Calculated properties

We ran r2SCAN on Ni4La2CsAs4O2 (I4/mmm, #139) and found that its density is 6.37 g/cm3, its E_hull (compound itself excluded from the hull) is 9 meV atom⁻¹, its cohesive energy E_c is 4.84 eV per atom and its D(E_F) is 0.41 per eV per atom.
When SnMgBa (P4/nmm, #129) is calculated with r2SCAN, the density is 4.67 g/cm3, the E_hull (compound itself excluded from the hull) is -89 meV atom⁻¹, the cohesive energy E_c is 3.03 eV per atom and the D(E_F) is 0.09 per eV per atom.
We ran r2SCAN on Ir23Nd4La6 (C2/m, #12) and found that its density is 15.65 g/cm3 and its D(E_F) is 0.582 per eV per atom.
When Eu3Ni7B2 (R-3m) is calculated with r2SCAN, the density is 8.98 g/cm3, the E_hull (compound itself excluded from the hull) is -32 meV atom⁻¹, the cohesive energy E_c is 4.60 eV per atom and the D(E_F) is 0.51 per eV per atom.
We ran r2SCAN on Bi2CoZr (P3m1, #156) and found that its density is 10.05 g/cm3, its E_hull (compound itself excluded from the hull) is 165 meV atom⁻¹, its cohesive energy E_c is 3.90 eV per atom and its D(E_F) is 0.10 per eV per atom.
We ran r²SCAN+rVV10 on In2MgTe3 (R3m, #160) and found that its density is 5.53 g/cm3, its E_hull (compound itself excluded from the hull) is 107 meV atom⁻¹, its cohesive energy E_c is 2.97 eV per atom and its D(E_F) is 0.24 per eV per atom.
When Cu2ZnGeSe4 (I-4) is calculated with r²SCAN+rVV10, the density is 5.62 g/cm3, the E_hull (compound itself excluded from the hull) is 3 meV atom⁻¹ and the cohesive energy E_c is 3.53 eV per atom. As measured, Cu2ZnGeSe4 (tetragonal) has a density of 5.52 g/cm³ (calculated from X-ray cell).
When Hg2Cd6ZnTe3Se6 (Imm2) is calculated with r²SCAN+rVV10, the density is 6.21 g/cm3, the E_hull (compound itself excluded from the hull) is 32 meV atom⁻¹ and the cohesive energy E_c is 2.49 eV per atom.
We ran r2SCAN on PaPdGa5 (P4/mmm) and found that its density is 8.82 g/cm3, its E_hull (compound itself excluded from the hull) is -32 meV atom⁻¹, its cohesive energy E_c is 4.00 eV per atom and its D(E_F) is 0.34 per eV per atom.
We ran r2SCAN on Pd4CsSe2Cl4 (P-42m, #111) and found that its density is 4.90 g/cm3, its E_hull (compound itself excluded from the hull) is 16 meV atom⁻¹, its cohesive energy E_c is 3.33 eV per atom and its D(E_F) is 0.21 per eV per atom.
We ran r²SCAN+rVV10 on Cs2Ge2SiO7 (P1) and found that its density is 4.20 g/cm3 and its cohesive energy E_c is 5.07 eV per atom.
When AlGa3Mo (R-3m, #166) is calculated with r²SCAN+rVV10, the density is 5.58 g/cm3, the E_hull (compound itself excluded from the hull) is 70 meV atom⁻¹ and the cohesive energy E_c is 3.90 eV per atom.
We ran r²SCAN+rVV10 on Bi17IrMg18CaNa17 (P4mm, #99) and found that its density is 5.08 g/cm3, its E_hull (compound itself excluded from the hull) is 43 meV atom⁻¹, its cohesive energy E_c is 2.43 eV per atom and its D(E_F) is 0.05 per eV per atom.
When Y3CsGe5 (Cmcm, #63) is calculated with PBEsol, the density is 5.37 g/cm3, the E_hull (compound itself excluded from the hull) is 112 meV atom⁻¹ and the D(E_F) is 0.46 per eV per atom.
We ran r²SCAN+rVV10 on BiPb2CsSe2S2 (R-3m, #166) and found that its density is 6.76 g/cm3, its E_hull (compound itself excluded from the hull) is 5 meV atom⁻¹ and its cohesive energy E_c is 3.43 eV per atom.
We ran r²SCAN+U on Nb2TiO6 (P42/mnm, #136) and found that its density is 5.36 g/cm3, its E_hull (compound itself excluded from the hull) is 34 meV atom⁻¹ and its D(E_F) is 0.18 per eV per atom.